DFT results

HSE predicts that the F_O-F_O complex in orthorhombic HfO2 (Pca2_1, No. 29) (charge +1, spin 1/2, on the O site with 3 Hf at a mean 2.10 Å and the O site with 3 Hf at a mean 2.10 Å, about C1 symmetry, nucleus: Hf with 5 O at 2.05 to 2.31 Å and 2 F at 2.17 to 2.31 Å, with the most spin) (remark: hardly checked against measurements for such a metal; this charge is never the stable one; the electron may be partly the host's own; the orbital term is left out, and may be large; the isotropic part lacks core polarization) has a ¹⁷⁷Hf HFC principal value Aii (lowest in magnitude) of -1.34 MHz, a principal component of A(¹⁷⁷Hf) with the second-largest magnitude of -20.7 MHz and a principal component of A(¹⁷⁷Hf) with the largest absolute value of -27.4 MHz.